Calculated properties

detachment of the CCHCHCHCHCH ring from Ru(cyclo[CCHCHCHCHCH])* on Ru(10-11), with both the ring and Ru remaining adsorbed was studied in r²SCAN+rVV10//rev-vdW-DF2 (remark: the same calculation in rev-vdW-DF2 missed its lab check), where its E_a from the adsorbed reactant equals 0.56 eV.

Within RPBE//rev-vdW-DF2, Mo(OH)Cl4(ads) → MoOCl4(ads) + H(ads) on the Mo(111) surface (remark: only an estimate, as no saddle converged; a reactant or product has no intact minimum; further bonds break past the saddle) is found to have an E_a from the adsorbed reactant of 1.30 eV.

Within rev-vdW-DF2, CH4(ads) → CH3(ads) + H(ads) on the Rh(211) surface (remark: this method missed its lab check) is found to have an E_a from the adsorbed reactant of 0.46 eV and an E_TS relative to the gas-phase reactant of 0.22 eV.

the Ir(111) surface step HCHO(a) → HCO(a) + H(a) (1.9 MeCp/nm² preadsorbed) (surface cell area 1.61 nm²) was studied in optB88-vdW//rev-vdW-DF2 (remark: the same calculation in rev-vdW-DF2 missed its lab check on clean surfaces' barriers; the saddle is mainly another motion than the bond's breaking), where its E_a from the adsorbed reactant equals 0.19 eV and its activation barrier for the back reaction starting from separately adsorbed products equals 0.71 eV.